First-principles data

Task: estimate the SCAN result for SiSn (space group F-43m) (remark: doubtful: it includes the strain energy of another functional's geometry).
Answer: energy difference ΔE with respect to the P-3m1 phase -32.03 meV per atom

Q: What does PBEsol give for NiS (nickel sulfide) (space group Fm-3m) (remark: doubtful: it includes the strain energy of another functional's geometry)?
A: The energy difference ΔE with respect to the P-3m1 phase is 67.84 meV per atom.

Task: estimate the LDA (VWN) result for rock-salt CuI (remark: doubtful: it includes the strain energy of another functional's geometry).
Answer: energy difference ΔE with respect to the P-3m1 phase 214.9 meV per atom